{"compound": "Sn at the Σ9 (221)[1-10] symmetric tilt grain boundary in bcc Mo", "system": "one solute atom per 0.89 nm²", "method": "RPBE", "remark": "the same calculation in r2SCAN missed its lab check", "min E_seg vs. substitutional solute in bulk Mo (E_seg < 0: segregation favored) [eV]": -1.17}